We ran DFT-PBEsol on Zn2PCl2 (C2/m) and found that its wavenumber of the lowest-lying optical phonon at the Brillouin zone centre (negative if imaginary) is -64.12 cm-1, its relative permittivity ε_r (electronic contribution, averaged over directions) is 5.633 and its long-wavelength index of refraction (isotropic average) is 2.373.
We ran SevenNet-l3i5 (machine-learned potential) on LiCo2P2 (I4/mmm) (on the lattice of MgCo2P2) and found that its wavenumber of the lowest-lying optical phonon at the Brillouin zone centre (negative if imaginary) is 203.2 cm-1.
When YCo2Ge2 (I4/mmm) (+1.5% biaxial strain in the (001) plane) is calculated with BEEF-vdW, the wavenumber of the lowest-lying optical phonon at the Brillouin zone centre (negative if imaginary) is 132.2 cm-1.
When BaCaAg2Te2F2 (P4mm) is calculated with PET-MAD-S 1.6 (machine-learned potential), the wavenumber of the lowest-lying optical phonon at the Brillouin zone centre (negative if imaginary) is 52.71 cm-1.
When hexagonal CrN2 (chromium dinitride) (P-6m2, No. 187) is calculated with BEEF-vdW, the wavenumber of the lowest-lying optical phonon at the Brillouin zone centre (negative if imaginary) is 599.6 cm-1.
We ran DFT-PBEsol on triclinic Ag2HgZrS2TeSe (P1, No. 1) and found that its wavenumber of the lowest-lying optical phonon at the Brillouin zone centre (negative if imaginary) is 18.61 cm-1.
When rhombohedral InGeTe2 (R-3m, No. 166) (under biaxial strain of +3% in the (0001) plane) is calculated with DFT-PBEsol, the wavenumber of the lowest-lying optical phonon at the Brillouin zone centre (negative if imaginary) is 49.56 cm-1, the ab-plane electron-phonon resistivity at room temperature is 43.67 μΩ·cm, the c-axis electron-phonon resistivity at room temperature is 35.93 μΩ·cm, the e-ph coupling constant is 0.928 and the electron MFP at room temperature is 3.953 nm.
When rhombohedral Hg2Cd3S4Se (R3m, No. 160) is calculated with PET-OMat-S (machine-learned potential), the wavenumber of the lowest-lying optical phonon at the Brillouin zone centre (negative if imaginary) is 22.76 cm-1.
We ran DFT-PBEsol on rhombohedral Zn2InN (R-3m, No. 166) and found that its wavenumber of the lowest-lying optical phonon at the Brillouin zone centre (negative if imaginary) is 31.60 cm-1, its ab-plane electron-phonon resistivity at room temperature is 27.11 μΩ·cm, its c-axis electron-phonon resistivity at room temperature is 53.22 μΩ·cm, its e-ph coupling constant is 0.809 and its electron MFP at room temperature is 5.579 nm.
When trigonal Hf2ZrSeTe5 (P3m1, No. 156) (P = 6 GPa) is calculated with r²SCAN+D3(BJ), the wavenumber of the lowest-lying optical phonon at the Brillouin zone centre (negative if imaginary) is 30.43 cm-1.
When CsCl-type PdIn (uniaxial [110] strain of -1.6%) is calculated with DFT (LDA), the wavenumber of the lowest-lying optical phonon at the Brillouin zone centre (negative if imaginary) is 142.0 cm-1.
When tetragonal In6P2As3Sb (P-4m2, No. 115) is calculated with GFN1-xTB (tight binding), the wavenumber of the lowest-lying optical phonon at the Brillouin zone centre (negative if imaginary) is -26.73 cm-1.